Calculated properties

formula	space group	system	method	mean radial shift ⟨Δr⟩ of the defect's first neighbours (negative if inward) [Å]	maximum host-atom displacement [Å]
GeSi13	Cm	neutral Si vacancy (site 13 of 13), 28-atom cell	DFT-PBEsol	-0.233	0.401
MgPt4PdSb	#123	neutral Sb on the Pd site, 28-atom cell	DFT-r2SCAN	0.031	0.155
Sr2LaCoMnO7	#107	neutral Sr vacancy (9-fold site), 48-atom cell	DFT-PBEsol	0.089	0.129
Ti7Bi	#139	neutral Ti vacancy (next to 4 Bi and 8 Ti), 32-atom cell	DFT-r2SCAN	-0.003	0.074
SrAuBi	P63mc	neutral Au vacancy, 24-atom cell	DFT-PBEsol	-0.174	0.203
PtPdAgB	#160	neutral B vacancy, 28-atom cell	DFT-r2SCAN	-0.039	0.132
PtTiNb2S8	P3m1	neutral Pt-on-S antisite (site 5 of 8), 36-atom cell	r2SCAN+D3(BJ)	0.044	0.122
MoRuIrO6	#156	neutral Ru vacancy, 36-atom cell	DFT-r2SCAN	0.144	0.237
YAg5Al7	C2	neutral Al vacancy (next to 4 Ag and 6 Al), 26-atom cell	DFT-r2SCAN	-0.059	0.105
Ga3Al3N4P2	P3m1	neutral N vacancy (site 3 of 4), 36-atom cell	DFT-r2SCAN	-0.065	0.132
ordered HfS0.25Se1.75	#6	neutral Se vacancy (site 3 of 7), 24-atom cell	r2SCAN+D3(BJ)	0.076	0.089
GeBi4S7	#8	neutral Bi vacancy (site 4 of 4), 36-atom cell	r2SCAN+rVV10	0.151	1.117